First-principles data

crystal  space group  system  theory  remark  result
monoclinic IrHgTe4  P2/m  -  PBEsol  -  V/N 26 Å^3/atom
Ta6PdPt  Pm-3  +1.6% uniaxial strain along [111]  HSE06  -  density of electronic states g(E) within roughly 0.2 eV on either side of the Fermi level 0.696 states/eV per atom
tetragonal Mn5CoPd3Pt  P4mm  -  PBEsol  -  volumetric mass density 10.21 g cm⁻³; mean distance to the closest neighbouring atom 2.605 angstrom; a 2.912 angstrom; c-axis length 16.25 angstrom; ⟨d_NN⟩ (Mn site, 12-fold coordination) 2.716 angstrom
monoclinic C8H4Cl2N2  C2/c  at 8 GPa  r2SCAN+D3(BJ)  without LO-TO splitting  top zone-centre optical mode 3258 1/cm